Computed values

r2SCAN predicts that half-Heusler HfCoBi (F-43m) has a m_e* (DOS) of 3.7 m_e, a N_C (300 K) of 1.8e+20 cm^-3, an energy separation to the next conduction band of 1.20 eV, a hole effective mass of 0.69 m_e, a valence-band density-of-states effective mass of 2.2 m_e and a valence band effective density of states N_v at room temperature of 8e+19 cm^-3.